DFT results

Cu$_{2}$GaAlSe$_{2}$S$_{2}$ (P1) was studied in PBEsol, where its m$_{e}$* equals 0.13 m0.

Within PBEsol, Cs$_{2}$PdSe$_{2}$ (Immm) is found to have a formation energy per atom of -0.91 eV/atom.

SrSnP$_{2}$O$_{8}$ (C2/m) was studied in mBEEF (remark: doubtful), where its direction-averaged hole mass m$_{h}$ (harmonic mean) equals 2.097 m0.

Within AM05, TlNbO4 (P2/c) is found to have an atomic volume of 13.0 Å³/atom.

Nb$_{3}$TiCN$_{3}$ (P4mm) was studied in PET-OMAD-S (machine-learned potential), where its lowest zone-center optical phonon frequency (negative if imaginary) equals 110.6 cm-1.

Al2SSe2 (Cc) (+1% biaxial strain in the (010) plane) was studied in r2SCAN, where its lattice parameter along the a axis equals 11.77 Å, its cell parameter along the b axis equals 6.606 Å, its unit-cell parameter c equals 7.435 Å, its ρ$_{calc}$ equals 3.278 g/cm3, its mean nearest-neighbour (NN) spacing equals 2.285 Å and its shortest Se nearest-neighbour distance equals 2.428 Å.

Within HSE12, BaCuAs$_{2}$ (Cmcm) ((001) in-plane biaxial strain of -1%) is found to have a DOS within ~0.2 eV of E$_{F}$ of 0.207 states/eV per atom.

Within HSE06, TaTiSi$_{2}$ (Amm2) is found to have a DOS within ~0.2 eV of E$_{F}$ of 0.415 states/eV per atom, a Fermi velocity averaged over the Fermi surface of 5.060 10⁵ m/s, a Voigt–Reuss–Hill shear modulus of 103.4 GPa, an isotropic Young's modulus in the Voigt–Reuss–Hill (VRH) scheme of 262.7 GPa, a Poisson's ratio (Hill) of 0.270 and a v$_{L}$ (polycrystal) of 6.406 km s⁻¹.

Within HSE06, KNaCa$_{2}$Br$_{6}$ (R3) (lattice fixed to that of KNaSr$_{2}$Br$_{6}$) is found to have a mean nearest-neighbour (NN) spacing of 3.013 Å and an average distance from the Ca site to its 6 nearest neighbors of 2.981 Å.

B2Al2P3Sb (R3m) was studied in r2SCAN, where its ρ$_{calc}$ equals 3.421 g/cm3, its mean nearest-neighbour (NN) spacing equals 2.158 Å, its lattice parameter along the a axis equals 3.277 Å, its unit-cell parameter c equals 45.46 Å and its average distance from the B site to its 4 nearest neighbors equals 2.033 Å.

Within HSE06, TiReSn2S8 (C2/m) is found to have an atomic volume of 22.1 Å³/atom.

Within HSE06, Ag$_{2}$ZnPbO$_{4}$ (I$\bar{4}$) (remark: doubtful) is found to have a direction-averaged hole mass m$_{h}$ (harmonic mean) of 0.400 m0.